Calculations on CsRbHfBr6 in P-31c, No. 163 with r2SCAN+rVV10 yield a nearest neighbours (Hf–Br) of 2.61 Å, a nearest neighbours (Rb–Br) of 3.44 Å and a nearest neighbours (Cs–Br) of 3.54 Å.